Calculated properties

| Formula | Symmetry | System | Functional | Remark | Result |
|---|---|---|---|---|---|
| NaGaAs | C2/m | at 6 GPa | DFT-LDA | - | lowest Γ-point phonon frequency excluding acoustic modes (imaginary reported as negative) 78.87 1/cm |
| Ag$_4$ZrTe$_3$S | Cm, monoclinic | using the Ag$_4$TiTe$_3$S cell parameters | HSE | - | ⟨d$_{NN}$⟩ 2.605 angstrom; mean first-shell distance ⟨R⟩ for the Zr site 2.411 angstrom |
| V$_3$WGa$_2$C$_2$ | P3m1, trigonal | - | GGA-PBEsol | without LO-TO splitting | highest Γ-point phonon frequency 709 1/cm |
| Ca2PdO4 | Cmmm | - | vdW-DF3-opt1 | without LO-TO splitting | highest Γ-point phonon frequency 521 1/cm |
| BaYF$_5$ | P4/mmm, tetragonal | -2.25% (001) biaxial strain, out-of-plane dimension fixed | r²SCAN | - | E$_{strained}$ − E$_{unstrained}$ 12.05 meV per atom; direction-averaged in-plane stress σ$_{ip}$ (positive for tension) -6.416 GPa |
| BaAl$_2$As$_2$ | R$\bar{3}$m, rhombohedral | using the BaGa$_2$As$_2$ cell parameters | GGA-PBEsol | - | DOS within ~0.2 eV of E$_F$ 0.106 states/eV per atom |
| ordered Mg$_{0.5}$Hg$_{0.5}$SiAs$_2$ | I$\bar{4}$, tetragonal | - | GGA-PBEsol | - | elastic stiffness constant C$_{13}$ 53.02 GPa; elastic stiffness constant C$_{33}$ 81.23 GPa; elastic stiffness constant C$_{44}$ 40.10 GPa; ν (Hill average) 0.304; polycrystalline P-wave velocity 4.521 km s⁻¹; aggregate shear-wave velocity V$_S$ 2.400 km s⁻¹ |
| BeZn$_2$STe$_2$ | P6$_3$mc, hexagonal | +1.5% isotropic strain within the (11$\bar{2}$0) plane | HSE | without LO-TO splitting | highest Γ-point phonon frequency 572 1/cm |
| Y$_2$InGe | Amm2, orthorhombic | - | SevenNet-0 (machine-learned potential) | - | formation energy from the elements -0.70 eV per atom |
| CaRhP | P$\bar{6}$m2, hexagonal | - | MS2 | doubtful | DOS within ~0.2 eV of E$_F$ 0.725 states/eV per atom |
| In$_3$BN$_3$P | P3m1, trigonal | - | HSE | - | mean atomic volume 14.7 Å^3/atom |
| WRuN$_2$ | P3m1, trigonal | - | PET-MAD-S 1.6 (machine-learned potential) | doubtful: it relaxed to a cell whose proportions differ from the given one's by over 8% | bulk modulus K 268 GPa |
| BeOsGe | I4mm | on the lattice of BeOsSi | N12 | - | theoretical direct gap E$_g$,dir 1.381 eV |
| TiSiC2 | P63mc | -1.5% biaxial strain in the (10-10) plane | rMS-RPBEl | - | E$_{strained}$ − E$_{unstrained}$ 5.834 meV per atom; direction-averaged in-plane stress σ$_{ip}$ (positive for tension) -5.157 GPa |
| ZrCu$_2$Sn | Fm$\bar{3}$m, cubic | - | PET-MAD-S 1.6 (machine-learned potential) | - | mean atomic volume 16.4 Å^3/atom |
| NaLuTe$_2$ | R$\bar{3}$m, rhombohedral | - | GGA-PBEsol | - | CBM effective mass 0.41 m₀ |